Computed values

Compound, Symmetry, System, Theory, Remark, Result
Hf4Pd4TlInSb2, I-4, -, PET-OMat-S+D3(BJ) (machine-learned potential), -, lowest optical phonon at the zone centre (negative if imaginary) 85.39 cm⁻¹
BeCd5S2Te4, P3m1, -, PBEsol, -, lowest optical phonon at the zone centre (negative if imaginary) 14.67 cm⁻¹
ZnCl2, -, "sheet, -0.75% biaxial strain in its plane", LDA, -, lowest optical phonon at the zone centre (negative if imaginary) 133.1 cm⁻¹
Hg5S2Te3, I-4m2, -, PBEsol, -, lowest optical phonon at the zone centre (negative if imaginary) 12.66 cm⁻¹
KCoO2, P6_3/mmc, -, r2SCAN, -, lowest optical phonon at the zone centre (negative if imaginary) 83.12 cm⁻¹
C6H6N2OS2, P21, at 0.5 GPa, SevenNet-0+D3(BJ) (machine-learned potential), doubtful: it relaxed to a cell whose proportions differ from the given one's by over 8%, lowest optical phonon at the zone centre (negative if imaginary) 59.69 cm⁻¹
ZnMoO3, R3c, -, PET-OMat-S (machine-learned potential), -, lowest optical phonon at the zone centre (negative if imaginary) -197.4 cm⁻¹
Ti3Al3CN5, P3m1, -, MACE-MPA-0 (machine-learned potential), -, lowest optical phonon at the zone centre (negative if imaginary) 102.2 cm⁻¹
C34H20F4O2, P-1, at a pressure of 4.5 GPa, rVV10, -, lowest optical phonon at the zone centre (negative if imaginary) 70.66 cm⁻¹
Li3GaN2, Ia-3, "(110) biaxial strain, ε = -1%", PBEsol, -, lowest optical phonon at the zone centre (negative if imaginary) 147.9 cm⁻¹; mean electronic relative permittivity 5.130; long-wavelength refractive index (mean over directions) 2.265
Ti6Mo7, R-3m, -, MACE-MPA-0 (machine-learned potential), -, lowest optical phonon at the zone centre (negative if imaginary) 67.37 cm⁻¹
Ta5Mn4Co, P4/mmm, -, MACE-MPA-0 (machine-learned potential), -, lowest optical phonon at the zone centre (negative if imaginary) 52.28 cm⁻¹